scandium orthotantalate (I4_1md) by GGA-PBEsol -> E_form -3.26 eV per atom
SrZrBi2 (R-3m) by GGA-PBEsol -> unit-cell edge length a 4.303 Å, cell length c 23.14 Å, ρ 8.013 g/cc, average nearest-neighbor distance 3.073 Å, shortest interatomic distance 2.995 Å
zinc-blende SiGe by AM05 -> V/N 21.3 Å³ per atom
SnSiO4 (P2_1/c) by GGA-PBEsol -> calculated E_g^dir 2.107 eV
KMo2AgC2 (P-6m2) by GGA-PBE -> density of states within about 0.4 eV of the Fermi energy 0.691 states/eV per atom
HfBaO2(11-20) surface (R3m), 3.7 Å film by GGA-PBE -> density of states within about 0.2 eV of the Fermi energy 0.554 states/eV per atom
Nb2CaBaO6 (P4/mmm) by revTPSS -> calculated band gap 0.00 eV
CoNi (R-3m), (11-20) surface, 7.3 Å film by PET-OMat-S (machine-learned potential) -> E_surf 2.45 J/m2
PtPBr (P3m1), atomically thin sheet, 3 layers by DFT-LDA (remark: doubtful) -> E_vac − E_VBM 5.30 eV
BeGeAs2(11-20) surface (R3m), 3.8 Å film by PBE+D3(BJ) -> EA 4.40 eV
Ga3InO6 (R3) by GGA-PBE -> E_form -1.71 eV per atom
Cs2Pt3S2Se2 (Fmm2), (110) surface, 8.4 Å film by GGA-PBE (remark: doubtful: it includes the strain energy of another functional's geometry) -> E_surf 0.74 J/m2